DFT results

DFT-r2SCAN predicts that CuHf5 (P4/mmm, #123) has a formation energy of 0.0 eV/atom.
DFT-PBEsol gives Ba2As (Fm-3m) a formation energy of -0.9 eV/atom.
WC predicts that GaZnNiSr (R3m, #160) (remark: doubtful: it includes the strain energy of another functional's geometry) has a formation energy of -0.3 eV/atom.
DFT-HSE06 predicts that Sn2Zr3Sc (P-4m2, #115) (remark: doubtful: it includes the strain energy of another functional's geometry) has a formation energy of -0.5 eV/atom.
DFT (LDA) gives YKO2 (P6_3/mmc, #194) (remark: doubtful: it includes the strain energy of another functional's geometry) a formation energy of -3.1 eV/atom.
vdW-DF3-opt1 gives WCu3Al4 (Cmmm) (remark: doubtful: it includes the strain energy of another functional's geometry) a formation energy of -0.1 eV/atom.
vdW-DF-C09 gives Pt2Ti2Sr (I4/mmm, #139) (remark: doubtful: it includes the strain energy of another functional's geometry) a formation energy of -0.8 eV/atom.
vdW-DF-cx predicts that wurtzite-kesterite ZnCu2SiS4 has a formation energy of -0.6 eV/atom.
DFT-r2SCAN predicts that Ru5CoTa2 (I4/mmm, #139) has a formation energy of -0.2 eV/atom.
DFT-HSE06 predicts that Pt2LuSi2 (I4/mmm, #139) has a formation energy of -1.1 eV/atom.
DFT-PBEsol predicts that SnMo4GeC2 (P-6m2, #187) has a formation energy of -0.1 eV/atom.
vdW-DF2 predicts that CuRbS (P6_3/mmc, #194) has a formation energy of -0.9 eV/atom.
rVV10 predicts that WZrS2Te2 (P3m1, #156) has a formation energy of -0.7 eV/atom.
DFT (LDA) predicts that CdZn2Mg2S2Te3 (Cm, #8) (remark: doubtful: it includes the strain energy of another functional's geometry) has a formation energy of -0.7 eV/atom.
DFT-r2SCAN predicts that Al2GaHf (P4/mmm, #123) has a formation energy of -0.4 eV/atom.
PET-MAD-S 1.6 (machine-learned potential) predicts that Al2Au2STeSe2 (C2, #5) has a formation energy of -0.6 eV/atom.